DFT results

Compound; Space group; Case; Theory; Electronic density of states near the Fermi level (within about 0.2 eV) [states/eV per atom]
NbRuNiAl(100) surface; I-4m2; 6.0 Å thick; DFT-r2SCAN; 0.739